Calculated properties

[HISS + transition-state theory with r2SCAN prefactors] H at an interstitial site in a-InGaZnO4, mean across samples (remark: a learned potential made the glass; the activation energy is too high, to judge by measurements): activation energy of the defect's diffusivity at charge +1, 100 to 400 °C = 1.40 eV